Computed values

With hybrid DFT (HSE06), we obtain for the (100) face of Cd2 In1 Na1 S4 in I-42m (d_slab = 9.0 Å) an electron affinity of 4.09 eV.
With DFT (r2SCAN), we obtain for Li1 O6 Si2 Ti1 in C2/c a shortest interatomic distance of 1.598 Å.
Calculations on neutral antisite As on the Sb sublattice (AsSb) (site 2 of 3) in ordered AlAs0.4Sb0.6 in R3m (pure-element reservoirs, 40-atom supercell) with AM05 (remark: doubtful: it includes the strain energy of another functional's geometry) yield a formation enthalpy of -0.63 eV.
Calculations on a neutral Ba vacancy in Ba2MgAl7 in P-4m2 (30-atom cell, from the pure elements) with DFT (r2SCAN) yield a formation enthalpy of 3.43 eV.
Calculations on the (110) face of Ag5 Zr1 in P4/mmm (d_slab = 6.2 Å) with HISS (remark: doubtful: it includes the strain energy of another functional's geometry) yield a surface energy σ of 1.06 J/m^2.
With DFT (PBEsol), we obtain for IrGaO4 in I41md a mean density of states in a window of roughly ±0.4 eV centred on E_F of 0.387 states/eV per atom.
Calculations on neutral antisite Al on the Pd sublattice (AlPd) (site 3 of 4) in Al1 Pd9 Zr2 in P4/mmm (24-atom supercell) with hybrid DFT (HSE06) yield a mean density of states in a window of roughly ±0.4 eV centred on E_F of 0.324 states/eV per atom.
Calculations on neutral antisite P on the As sublattice (PAs) (site 4 of 5) in ordered In0.875Ga0.125P0.375As0.625 in P1 (pure-element reservoirs, 32-atom supercell) with DFT (PBEsol) yield a formation enthalpy of -0.03 eV.
With DFT (r2SCAN), we obtain for LaYTa2O8 in C2 (remark: doubtful) a conduction-band effective mass of 1.36 m₀.
With DFT (PBEsol), we obtain for a neutral Si vacancy defect (VSi) in a sheet of Si1 Te3 Y1 (40-atom supercell) a workfunction of 5.61 eV.
Calculations on P substituting for S (5-fold site) in Mn2SnS4 in Cmmm (1 in 16) with hybrid DFT (HSE06) yield a computed largest eigenvalue gap in the neighborhood of the Fermi level of 0.912 eV and a computed ε(lowest unoccupied) − ε(highest occupied) of 0.000 eV.
Calculations on a neutral Mg-on-Pd antisite in MgLaPdSi2 in I-4m2 (25-atom cell, from the pure elements) with BEEF-vdW (remark: doubtful: it includes the strain energy of another functional's geometry) yield a formation enthalpy of 1.66 eV.